Calculated properties

Hf4Sn2SiGeO16 in P-4m2
functional: MACE-MPA-0+D3(BJ) (machine-learned potential)
remark: doubtful: the cell and its end members may not have kept one structure
ΔE_mix vs. I-4m2 Hf2SnSiO8 and I-4m2 Hf2SnGeO8: 1.220 meV atom⁻¹